Computed values

We ran DFT (r2SCAN) on diffusive transport of hydrogen along the Σ3[1$\bar{1}$0](112) symmetric tilt GB in tungsten (bcc) (remark: this method missed its lab check) and found that its segregation energy, E$_{seg}$, with respect to the most stable bulk site in W (negative for attraction) is -0.65 eV.